First-principles data

r2SCAN+rVV10 predicts that the reaction GeH2(g) + H* → GeH3* (insertion in a surface bond) at a surface Si atom that is rebonded to a step on H-covered Si(001)-2×1 with rebonded SB steps (4.73 nm² cell) (remark: not checked against measurements) has an activation barrier (from the adsorbed state) of 0.22 eV, a transition-state energy (relative to the separated reactants) of -0.83 eV and a reverse barrier of 1.44 eV.

HSE06-D3(BJ)//r2SCAN+rVV10 with a ωB97M-V cluster correction gives the etch step (*O)Si(OH)3 + H2O(g) → *OH + Si(OH)4(g) (H2O breaking the last Si-O back bond, with a neighbouring group of the surface as the proton's relay; once the site has reacted with 2 H2O) on OH-terminated SiO2(101) (α-cristobalite, single silanols, 4.9 OH nm⁻²) (1.63 nm² surface cell) (remark: r2SCAN+rVV10 missed its lab check on barriers) an activation barrier (from the adsorbed state) of 1.72 eV, a transition-state energy (relative to the separated reactants) of 1.06 eV and a reverse barrier (from the adsorbed products) of 1.45 eV.

HSE06-D3(BJ)//r2SCAN+rVV10 predicts that the reaction CH3* + H* → CH4(g) (recombinative desorption) at two neighbouring rebonded atoms at a step's foot (Si-CH3 and Ge-H) on Cl-covered Si(001)-(2×1) with rebonded SB step edges, apart from the reacting sites (4.73 nm² surface cell) (remark: r2SCAN+rVV10 missed its lab check on barriers) has an activation barrier of 2.67 eV and a reverse barrier (from the adsorbed products) of 1.00 eV.